Simulation summary

With DFT (r2SCAN), we obtain for AlN [No. 186] (WZ, [10-10] tension, other σij = 0) a bond distance r_Al–N (bond with the largest elongation, ε_tensile = 0%) of 1.887 angstrom, a bond distance r_Al–N (bond with the largest elongation, ε_tensile = 1%) of 1.894 angstrom, a bond distance r_Al–N (bond with the largest elongation, ε_tensile = 2.5%) of 1.906 angstrom, a bond distance r_Al–N (bond with the largest elongation, ε_tensile = 5%) of 1.929 angstrom, a bond distance r_Al–N (bond with the largest elongation, ε_tensile = 7.5%) of 1.954 angstrom and a bond distance r_Al–N (bond with the largest elongation, ε_tensile = 10%) of 1.982 angstrom.